First-principles data

We ran r2SCAN-D4//ωB97X-D3(BJ) on the gas-phase ion-pair formation e⁻ + CF3CHF → CF3CF⁺ + H⁻ + e⁻ (parent molecule: 1,2,2,2-tetrafluoroethyl radical) (remark: not checked against measurements) and found that its thermodynamic threshold (T = 0 K) is 13.73 eV.

We ran ωB97M-V//ωB97X-D3(BJ) on the gas-phase dissociative electron attachment e⁻ + Ta(NtBu)F3 → Ta(NtBu)F2⁻ + F (remark: not checked against measurements) and found that its thermodynamic threshold (T = 0 K) is 5.01 eV.